DFT results

Calculations on an Al–Cd defect pair (Al(Ga)–Cd(Ga)) in alpha-GaN (charge 0, spin 1/2, about Cs symmetry, nucleus: Ga with 4 N at 1.93 to 1.95 Å, 1.94 Å from the atom with the most spin, mean of 2 alike) with DD-PBE0 on HSE06 geometries yield a quadrupole coupling eQVzz/h of ⁶⁹Ga of 10.7 MHz and a net spin on the atom (in its Voronoi cell) of -0.005 electrons.